DFT results

MgCaS2 (space group P4/mmm) was studied in PBEsol, where its average electron effective mass equals 0.34 mₑ.
ordered FrCl0.25Br0.75 (space group Pm-3m) was studied in vdW-DF2, where its average electron effective mass equals 0.34 mₑ.
Sn3Ti2S10 (space group P-3m1) was studied in optB88-vdW, where its average electron effective mass equals 0.98 mₑ.
Within PBEsol, ordered Ba0.5Sr0.5CdF4 (space group Cm) is found to have an average electron effective mass of 0.57 mₑ.
Within LDA, LiBeP (space group R-3m) is found to have an average electron effective mass of 0.32 mₑ.
Within r²SCAN, ordered Sc0.5In0.25Al0.25N (space group C2/m) (remark: doubtful) is found to have an average electron effective mass of 0.63 mₑ.
CuSn2GaO4 (space group C2/m) was studied in HSE12s, where its average electron effective mass equals 0.64 mₑ.
Cd3AsBr3 (space group Pm) was studied in r2SCAN+D3(BJ), where its average electron effective mass equals 0.18 mₑ.